compound & symmetry & theory & volume [Å3/atom] \\
\hline
trigonal Rb$_3$KW$_2$S$_8$ & P-3m1 & r²SCAN+rVV10 & 31.7 \\